At the r2SCAN+U level, TiTaO4 in I41md shows a net magnetic moment of 0.00 μB/atom.

According to r2SCAN+rVV10, rhombohedral Rb2Pb(SeO3)2 in R-3m has a net magnetic moment of 0.00 μB/atom.

At the DFT-HSE06 level, orthorhombic ytterbium orthochromite in Pnma shows a net magnetic moment of 0.00 μB/atom.

According to DFT-r2SCAN, monoclinic Al3BN4 in Cm has a net magnetic moment of 0.00 μB/atom.

According to r2SCAN+rVV10, orthorhombic digallium trisulfide in Imm2 has a net magnetic moment of 0.00 μB/atom.

At the r2SCAN+U level, trigonal Ti2V4O9 in P-3c1 shows a net magnetic moment of 0.00 μB/atom.

At the DFT-r2SCAN level, trirutile copper(II) tantalate shows a net magnetic moment of 0.00 μB/atom.

According to DFT-r2SCAN, triclinic Re2SeS3 in P-1 has a net magnetic moment of 0.00 μB/atom.

At the r2SCAN+rVV10 level, hexagonal LiMnO4·3H2O in P63mc shows a net magnetic moment of 0.00 μB/atom.

At the DFT-r2SCAN level, Fe3Al3Ge2 in P-1 shows a net magnetic moment of 0.00 μB/atom.

According to DFT-r2SCAN, tetragonal Ta4Fe4Si7 in I4/mmm has a net magnetic moment of 0.00 μB/atom.

At the r2SCAN+D4 level, C4HN5 in P21/c shows a net magnetic moment of 0.00 μB/atom.